Calculated properties

(010)-oriented Al₂GaCo surface (space group Cmcm), Ga-terminated, with 2 Al beneath
functional: DFT-r2SCAN
scalar surface stress ½ Tr f (positive if tensile): 3.0 N/m

Zr₂Co₀.₂₅Ir₀.₇₅ (space group I4/mcm), randomly substituted solid solution
functional: DFT-r2SCAN
site-averaged size of the atomic-sphere spin moment on cobalt: 0.89 Bohr magnetons

BiF₅ (space group I4/m), Mo replacing Bi (MoBi), assuming phase equilibrium with the bulk decomposition products
functional: r²SCAN+rVV10 with HSE06 band edges
remark: further charges may be stable
defect formation energy of the +1 charge state for E_F at the valence band edge: -1.49 eV

BaUO4 (space group Pbcm), (010) surface, ending in Ba over 2 O, from the bulk band edges
functional: DFT-HSE06
VBM depth below vacuum: 4.95 eV